Calculated properties

- CH3CH2O* → CH3CHO* + H* on Mo(110): harmonic transition-state theory on rev-vdW-DF2 (remark: this method missed its lab check on barriers) log10 of the forward rate constant in s⁻¹ (200 °C) 5.9, log10 of the forward rate constant in s⁻¹ (300 °C) 7.1, log10 of the forward rate constant in s⁻¹ (400 °C) 8.0, log10 of the backward rate constant in s⁻¹ (300 °C, per site at unit coverages) 4.8
- Bi on pristine free-standing 1L h-BN (single atom), at the saddle point for penetration through the sheet: r2SCAN+rVV10 distance from the sheet's mid-plane 0.05 Å, Bader charge of Bi 0.60 e, Hirshfeld moment of Bi 0.61 μB, net spin moment 1 μB, shortest Bi-N distance 2.13 Å, shortest Bi-B distance 2.17 Å
- palladium silicide (#189), randomly placed interstitial O atoms, c = 5.8/100 per lattice site: LDA on PBEsol geometries (remark: many defects may have changed form on relaxing; a cell changed shape, which a film might not allow) density of states at the Fermi level 0.27 states/(eV atom)
- unsupported 8-cation-layer (101) slab cleaved from ferroelectric o-HfO2 (Pca21), polar along c, 1 N_O (positive face) and 1 F_O (negative face) per 36 Å² surface cell: HSE06 on r2SCAN+rVV10 geometries (remark: not checked against measurements; the k-mesh can miss a band edge) electron affinity (from the bulk band edge, polarization's positive face) 1.52 eV, electron affinity (from the bulk band edge, polarization's negative face) 2.25 eV
- β-Ga2O3 (C2/m), Fe on Ga's site next to interstitial H, charge +1, spin 5/2, on the Ga site with 6 O at a mean 2.00 Å, about Cs symmetry, nucleus: H with 1 O at 1.05 Å, part of the defect, 2.49 Å from the atom with the most spin: DD-PBE0 on HSE06 geometries isotropic ¹H hyperfine coupling a -0.19 MHz, axial ¹H hyperfine coupling b (A∥ = a + 2b) 4.55 MHz, net spin on the atom (in its Voronoi cell) 0.002 electrons
- gas-phase dissociative ionization e⁻ + Te(tBu)F → TeF⁺ + tBu + 2 e⁻: B2GP-PLYP-D3(BJ)//ωB97X-D3(BJ) (remark: not checked against measurements) thermochemical threshold energy at 0 K 11.23 eV
- OH-terminated α-cristobalite SiO2(101) bearing 4.9 single Si–OH groups per square nanometer, C atom (in C11H24N3Zr; bonded to H, 2 C and Zr; one of 5 alike) of reacted ZrCp(NMe2)3 (turned into C11H24N3Zr (with H from the slab, on O)), adsorption density 0.61 nm⁻²: r2SCAN ΔSCF on r2SCAN+rVV10 geometries (remark: its lab check passed, but had no case like this; other products may be lower) core-level C 1s binding energy (from the vacuum level of the adsorbate-free surface, calibrated to one measured line) 290.37 eV
- diamond cubic silicon, osmium interstitial, charge 0, spin 1, about Td symmetry, nucleus: Si with 4 Si at 2.35 to 2.39 Å and 1 Os at 2.71 Å, 2.71 Å from the atom with the most spin, mean of 6 alike: r2SCAN on HSE06 geometries net spin on the atom (in its Voronoi cell) 0.010 electrons
- a-Rh20Si80, amorphized by a melt-quench cycle: DFT (PBEsol) (remark: a learned potential made the glass) shortest distance from Rh to the nearest Rh 2.71 Å, shortest distance from Rh to the nearest Si 2.26 Å, shortest distance from Si to the nearest Si 2.27 Å
- tBuCOOH adsorbed on β-Si3N4(0001) with 6.0 NH2 and 6.0 NH per nm², undissociated, 0.67 molecules/nm²: HSE06-D3//r2SCAN+rVV10 (remark: not checked against measurements) adsorption energy (negative if bound) -0.86 eV
- Al/Ta co-substituted HfO2 (monoclinic, P21/c) with cation fractions of 6.25% and 6.25%, respectively, relaxed lattice parameters and positions (zero stress), one Hf28Al2Ta2O64 SQS, no configurational averaging: DFT (r2SCAN) (remark: not checked against measurements) energy relative to the polar Pca21 phase -62.5 meV per formula unit
- amorphous In-Ga-Zn oxide (In:Ga:Zn = 3:1:2), O atom (bonded to 1 In, 1 Ga and 2 Zn at 1.90 to 2.48 Å), defect-free, quenched sample 5: HSE06 on r2SCAN geometries (remark: such values missed their lab check; a learned potential made the glass) quadrupole coupling C_Q of ¹⁷O 3.46 MHz
- amorphous Al2O3 with 7.2 OH per nm², reaction O-H* + GaCl3 → O-GaCl2* + HCl at a full inhibitor layer of (dimethylamino)trimethylsilane (bound by SiMe3(NMe2) + H* → SiC3H9* + C2H7N; 2.7 per nm²), 1.11 nm² cell: optB88-vdW//r2SCAN+rVV10 (remark: not checked against measurements; one patch of a glass that a learned potential made; the slab has a lower form) transition-state energy (relative to the separated reactants) -0.07 eV, activation barrier (from the adsorbed state) 1.20 eV, shift of the transition-state energy by the inhibitor (inhibited less uninhibited surface, each at its best site) 0.72 eV, reaction energy (from the separated reactants to the adsorbed products) -0.54 eV, reaction energy (from the separated reactants to the separated products) -0.16 eV
- gas-phase ion-pair formation e⁻ + thiophene → C4H3S⁺ (SMILES [c]1ccsc1) + H⁻ + e⁻: r2SCAN-D4//ωB97X-D3(BJ) (remark: not checked against measurements; a ground state's spin is unsure) thermochemical threshold energy at 0 K 12.83 eV
- bare Ru(0001), reaction HfCp(NMe2)3 → Hf(C5H5)(NMe2)2* + NMe2* (HfCp(NMe2)3 = (cyclopentadienyl)tris(dimethylamido)hafnium) at a full inhibitor layer of 2,2,6,6-tetramethyl-3,5-heptanedione (enol) (bound by Hthd → C11H19O2* + ½ H2; 1.9 per nm²), 1.57 nm² cell, gas at 10 Pa: transition-state theory on r2SCAN+rVV10 (remark: not checked against measurements; from a constrained structure, not a true saddle; the inhibitors move aside, over an unknown barrier; with estimated vibrations) log10 of the prefactor of the reaction from the adsorbed state in s⁻¹ (250 °C) 8.4, log10 of the rate constant of the reaction from the adsorbed state in s⁻¹ (250 °C) -33.3
- HfO2/SiO2 on Si(001) (model 2), O atom (bonded to 2 Si at 1.64 to 1.65 Å with an angle of 152°; 1.6 Å from the defect's centre; 0.1 Å into the Si from the Si/SiO2 interface at the channel's lower face) at a Si dangling bond (backed by two Si and one O) (charge 0; spin moment 1 μB; 0.6 Å into the Si from the Si/SiO2 interface at the channel's lower face) in a stack: PBEsol ΔSCF on HSE06 geometries (remark: atoms' shifts narrowly missed their lab check; one small model of the interface; the mean of any spin-split line) core-level O 1s binding-energy shift (relative to the same atom without the defect) -0.09 eV
- amorphous InGaZnO4, O atom (bonded to 2 Ga and 1 Zn; 3.14 Å from the defect) at interstitial H (charge -1; as a hydroxyl; nearest metals Zn at 2.3 Å, In at 2.4 Å, Zn at 2.4 Å, Zn at 2.5 Å and Zn at 2.8 Å): LAK on r2SCAN geometries (remark: such values missed their lab check; a learned potential made the glass; it may ionize in a larger cell; metals trap two of the electrons, and in HSE06 such forms are almost never as stable as charge +1; includes a lasting rearrangement of the glass) quadrupole coupling C_Q of ¹⁷O 3.92 MHz
- first transition state in the aqueous cleavage of the Si-C bond of Si(CH2SiH3)2(OH)-CH2SiH3 (a cluster model of SiC or SiCO) by acid hydrolysis with H3O⁺, 3 further explicit waters, etchant at 1 mol/L, dissociative path; at this point: H transfer: ωB97M-V/SMD//B3LYP-D4 Si-C Wiberg bond order (bond to the leaving group) 0.56, intrinsic atomic orbital charge on the central Si 1.63 e, intrinsic atomic orbital charge on the leaving C -1.10 e
- gaseous Ge(OH)2, name: dihydroxogermanium: ωB97X-D3(BJ) zero-point energy 0.747 eV, lowest harmonic wavenumber 267 cm-1, highest harmonic wavenumber 3895 cm-1
- gaseous MnH2, name: manganese dihydride: r2SCAN-D4//ωB97X-D3(BJ) (remark: not checked against measurements) vertical ionization energy 9.49 eV, adiabatic ionization energy (the cation is rearranged) 8.40 eV, vertical electron affinity 0.51 eV, adiabatic electron affinity 0.52 eV, anion vertical detachment energy 0.51 eV
- CH3C(CH2)N* → CH3C(CH)N* + H* on Co(0001): optB88-vdW//rev-vdW-DF2 (remark: not checked against measurements) reaction energy (each species adsorbed separately) 0.02 eV
- amorphous indium gallium zinc oxide with an atomic ratio of In:Ga:Zn = 1:4:1, O atom (neighbours Ga at 1.78 Å (which has 3 O), Zn at 1.90 Å (4 O), In at 2.24 Å (6 O); 3.06 Å from the defect) at an O vacancy (charge +1; the missing O was bonded to 1 In, 1 Ga and 1 Zn; nearest metals Ga at 1.7 Å, In at 2.0 Å, Zn at 2.5 Å, Ga at 3.2 Å and Ga at 3.5 Å): HSE06 on r2SCAN geometries (remark: not checked against measurements; a learned potential made the glass; this form is never the stable one in HSE06) isotropic ¹⁷O hyperfine coupling -20.1 MHz, principal ¹⁷O hyperfine value (smallest in size) -6.3 MHz, principal ¹⁷O hyperfine value (middle in size) -6.9 MHz, principal ¹⁷O hyperfine value (largest in size) -47.1 MHz
- amorphous indium gallium zinc oxide with an atomic ratio of In:Ga:Zn = 2:1:2, Ga atom (bonded to 4 O at 1.82 to 1.86 Å), no defects, quench #2: HSE06 on r2SCAN geometries (remark: such values missed their lab check; a learned potential made the glass) quadrupole coupling C_Q of ⁷¹Ga 12.4 MHz
- gaseous AsMe2(NHMe), name: dimethyl(methylamino)arsine: r2SCAN-D4//ωB97X-D3(BJ) (remark: not checked against measurements) vertical ionization energy 8.26 eV, adiabatic ionization energy 7.33 eV
- gaseous BF(NH2), name: amidofluoroboron: ωB97M-V//ωB97X-D3(BJ) B 2s share of the extra electron's orbital in the relaxed anion 38 %, B 2p share of the extra electron's orbital in the relaxed anion 32 %, H 1s share of the extra electron's orbital in the relaxed anion 6 %, F 2p share of the extra electron's orbital in the relaxed anion 5 %, share of the extra electron's orbital in the relaxed anion that lies outside the free atoms' occupied shells 15 %, root-mean-square radius of the extra electron's orbital in the relaxed anion 1.9 Å
- reaction TiCpCl3* + Al(CH3)3* → Al(CH3)3Cl* + TiCpCl2* on Al-terminated γ-TiAl(110): RPBE//rev-vdW-DF2 (remark: may include the slab's own magnetism; only an estimate, as no saddle converged) activation barrier from the separately adsorbed reactants 0.87 eV
- InAs (space group F-43m) doped with 6.6×10²⁰ cm⁻³ Be occupying 3.7% of the In sublattice, without spin-orbit coupling, r2SCAN+rVV10 cell size and shape kept as before doping, periodically spaced neutral dopants: TASK on r2SCAN geometries (remark: not checked against measurements) number of free holes per dopant 1
- amorphous indium gallium zinc oxide with an atomic ratio of In:Ga:Zn = 3:1:1, O atom (bonded to 2 In and 2 Zn; 3.72 Å from the defect) at an O vacancy holding two H (charge +2; as one H on metal and a hydroxyl; the missing O was bonded to 2 In and 2 Zn; nearest metals In at 2.0 Å, Zn at 2.2 Å, In at 2.4 Å, Zn at 2.7 Å and Zn at 3.1 Å): HSE06 on r2SCAN geometries (remark: such values missed their lab check; a learned potential made the glass; the sign means little, as η is near 1) quadrupole coupling C_Q of ¹⁷O 2.80 MHz
- As-doped 2H-MoS2 (P63/mmc) with 1% of S sites substituted (3.7×10²⁰ cm⁻³), non-SOC calculation, bulk layered phase, ordered array of charge-neutral dopants, undoped lattice constants from r2SCAN+rVV10: LAK on r2SCAN+rVV10 geometries (remark: not checked against measurements) dopant scattering potential for holes (rms matrix element times cell volume, between states 0.46 Å⁻¹ apart and 0.31 eV from the band edge) 88 eV Å³
- cubic rocksalt (B1) Al0.75Sc0.25N with 4.17% indium substitution on the cation sublattice, relaxed lattice parameters and positions (zero stress), one Al34Sc12In2N48 SQS, no configurational averaging: DFT (PBEsol) (remark: the same calculation in r2SCAN+rVV10 missed its lab check) energy relative to the wurtzite phase 119.1 meV per formula unit
- a-SiBCN (8 at.% H, Si28B24N54C8H10 supercell), reaction Si-C + H2 → Si-H + H-C of one molecule with one Si-C bond, at one 1.77 Å bond picked for a low transition state and for a low product, with the attacked Si bonded to 2 N and 1 C, and the leaving C to 1 B and 2 Si at angles of 110° and 117° to the bond: PBE0-D3(BJ) on r2SCAN+rVV10 geometries (remark: the glass is a bond-switching model; this glass's gap and easiest reactions may be those of defects; the attacked bond doesn't fully break) calculated gap of the cell at Γ (at the transition state) 4.06 eV, calculated gap of the cell at Γ (in the product) 3.91 eV
- wurtzite aluminum nitride, boron–silicon complex (B_Al–Si_Al), energetically preferred configuration in each charge state: hybrid DFT (HSE06) (remark: not checked against measurements) transition level above valence band (+1/0) 4.97 eV, pressure coefficient of the transition level's height above the valence band (+1/0) 18 meV/GPa, pressure coefficient of the transition level's depth below the conduction band (+1/0) 25 meV/GPa